With PBE+D3(BJ), we obtain for Ti2NbSnS8 (titanium niobium tin sulfide) [P-1] an excess enthalpy over a mechanical mixture of C2/m TiSnS4 and C2/m TiNbS4 of 31.86 meV/atom.